According to DFT (r2SCAN), monoclinic Sr2MgReN4 (space group #11) has an average volume of strontium atoms by Bader partitioning of 17.1 Å3, an average volume of magnesium atoms by Bader partitioning of 5.4 Å3, an average volume of rhenium atoms by Bader partitioning of 13.1 Å3 and an average volume of nitrogen atoms by Bader partitioning of 17.3 Å3.